* cubic CoSi$_{2}$ (111)/cubic TlBr (110) stack: r²SCAN+rVV10 with HSE06 band edges (remark: this method failed a lab check: a barrier's change between two metals on one substrate) n-SBH 0.724 eV, p-SBH 1.13 eV
* tetragonal TiAl (001)/cubic InSb (110) stack, fit 2: r²SCAN+rVV10 with HSE06 band edges (remark: this method failed a lab check: a barrier's change between two metals on one substrate) n-SBH -0.178 eV, p-SBH 0.266 eV